the gas-phase reaction MoO2Br2 + Si(NH2)3 → MoOBr2 + Si(O)(NH2)3 (second reactant: a molecular model of a K centre, which is a threefold Si with an unpaired electron; surface modeled: silicon nitride) was studied in ωB97X-D3(BJ) (remark: the pair has a much lower bound form, so the molecule may stay on the site instead), where its reaction entropy ΔSr (298 K, 1 bar) equals 20.2 J/(mol K) and its ZPE contribution to the enthalpy of reaction equals -0.6 kJ mol⁻¹.

The recoil ejection of AlF from the surface of AlN(0001), with NH2 on three in four of the top Al atoms and NH3 on the rest, then modified (NH2 replaced by F: 1.0 per nm²) (AlF recoiling as a unit along the outward normal, bound to the surface by 3 Al–N bonds, its Al initially 2.52 Å below the uppermost atom, 1.00 nm² supercell at 0 K) was studied in r2SCAN meta-GGA, where its ⟨d(Al-N)⟩ to the surface before the kick equals 1.88 Å, its Al–F distance inside the group before the recoil kick equals 1.73 Å, its sum of Bader charges over the group's atoms prior to recoil equals 1.54 e, its Bader effective charge of the struck aluminum atom before momentum transfer equals 2.42 e and its mean Bader charge ⟨q_N⟩ of its bonding partners before the recoil equals -2.39 e.

Within DLPNO-CCSD(T)/CBS//B3LYP-D4 plus ωB97M-V/SMD solvation, neutral Si–O bond hydrolysis in Si(OH)F2–OSiH3 (SiO2 cluster model) in water (no extra explicit H2O, [etchant] = 1 M, associative mechanism) (remark: this method missed its lab check) is found to have a maximum Gibbs energy rise from the reactants or any minimum to a later transition state at 25 °C of 131.5 kJ mol⁻¹ and a log10 of the pseudo-first-order Eyring rate constant per bond in s⁻¹ at 25 °C in pure water of -10.2.

Mg incorporated on the Si sublattice neighboring a Na interstitial in alpha-quartz silica (charge -1, atom: O with 1 Si at 1.56 Å, 1 Mg at 1.93 Å and 1 Na at 2.14 Å, 1.9 Å from the defect) was studied in PBEsol ΔSCF on r2SCAN geometries (remark: such values missed their lab check), where its change in oxygen 1s binding energy from its perfect-crystal value equals -2.99 eV.

The reaction BH2* → BH* + H* (decomposition of an adsorbed fragment; the group's H moves to a surface Si atom that is three or more bonds from its site, and its B atom bonds to a surface Si atom that is two bonds from its site) at two neighbouring rebonded atoms at a step's foot (Si-BH2 and Si-H) on (001)-oriented silicon with an otherwise bare 2×1 surface and rebonded SB step edges (periodic surface cell, 4.73 nm²) was studied in rev-vdW-DF2//r2SCAN+rVV10 (remark: r2SCAN+rVV10 missed its lab check on barriers; a bare dimer is flat rather than buckled in some state; a spin crossing wasn't calculated; its electronic state is in doubt; the steps were kept buckled, though a level form with spins is lower in some methods; the surface rearranged as it relaxed), where its energy barrier equals 2.17 eV and its reverse activation energy equals 2.41 eV.

Within HSE06 hybrid DFT, Sr incorporated on the Hf sublattice neighboring Ti incorporated on the Hf sublattice in ordered Hf0.5Zr0.5O2 (Pc) (polar orthorhombic phase, Hf and Zr in alternate (001) planes, charge -1, spin 1/2, about C1 symmetry, nucleus: Hf with 7 O at 2.04 to 2.27 Å, 3.14 Å from the atom with the most spin) (remark: this charge is never the stable one; the isotropic part lacks core polarization) is found to have a ¹⁷⁷Hf isotropic hyperfine parameter a_iso of -5.60 MHz and a ¹⁷⁷Hf dipolar HFC A_dip (A∥ = A_iso + 2A_dip) of -0.24 MHz.

Within HISS, Pd on C's site in C (Fd-3m) (net spin 1 μB at charge +1 and 2 μB at charge 0) (remark: the spin is unsure) is found to have a ΔQ (+1/0) of 1.48 amu^½ Å and a largest atom displacement on changing charge state, +1/0 of 0.12 Å.

An O atom (neighbours Ga at 1.88 Å (which has 4 O), Zn at 1.98 Å (4 O), Zn at 2.00 Å (4 O), Zn at 2.04 Å (4 O)) in a-GaZnO (Ga:Zn = 1:2) (pristine structure from quench run 6, 1 eV line broadening, absolute energy scale set by the measured peak of ZnO) was studied in r2SCAN with a full core hole (remark: not checked against measurements; a learned potential made the glass), where its absolute height of the 1st of 3 peaks in the oxygen K-edge absorption spectrum equals 1.35 Mb, its O K-edge XAS peak cross-section (peak 2 of 3) equals 1.34 Mb and its O K-edge XAS peak height (absolute cross section, 3rd of 3 peaks) equals 0.38 Mb.

Within HSE06 hybrid DFT, Ga incorporated on the Al sublattice neighboring an Al vacancy in corundum (alumina) (charge 0, spin 3/2, about C1 symmetry, nucleus: O with 4 Al at 1.86 to 2.07 Å, 4.82 Å from the atom with the most spin) (remark: a state with opposed spins is lower; the ground state is unsure) is found to have a ¹⁷O A-tensor eigenvalue of smallest magnitude of -3.06 MHz, a ¹⁷O A-tensor eigenvalue of intermediate magnitude of -3.14 MHz, a ¹⁷O principal hyperfine coupling constant (largest in magnitude) of -27.8 MHz and a core contribution to the ¹⁷O Fermi contact term of 6.71 MHz.

wurtzite GaN with Zn on 8.33% of the cation sites and Hf on 8.33% of the cation sites ((0001) film at +2% biaxial strain, one quasi-random Ga40Zn4Hf4N48 cell) was studied in r2SCAN+rVV10, where its mean Born effective charge of gallium at right angles to the c axis equals 2.70 e, its mean c-axis Born effective charge of Ga equals 2.81 e, its mean Born effective charge of zinc at right angles to the c axis equals 1.98 e, its mean c-axis Born effective charge of Zn equals 2.11 e, its mean Born effective charge of hafnium at right angles to the c axis equals 3.46 e and its mean c-axis Born effective charge of Hf equals 4.32 e.

The N PKA in disilicon dinitride oxide (sinoite structure, axes c < b < a, PKA bonded to 3 Si, 200-atom supercell, 0 K, recoil about 3° off the line of one of its bonds, towards that neighbour, 3° from the nearest bond direction, 167° from the c axis, impact parameter 0.1 Å to the Si atom 1.7 Å ahead, single trajectory at 74 eV PKA energy) was studied in RPBE on r2SCAN geometries (remark: not checked against measurements), where its total formation energy of the relaxed residual defects equals 8.55 eV.

Within r2SCAN+rVV10, planar-constrained hexagonal h-ZnO with 8.33% of the cations replaced by Cd (in-plane cell vectors of the wurtzite phase's (0001) plane scaled by 0% biaxial strain, one special quasi-random Zn44Cd4O48 cell) (remark: not checked against measurements) is found to have a relative energy (wurtzite film = 0) of 242.2 meV per formula unit.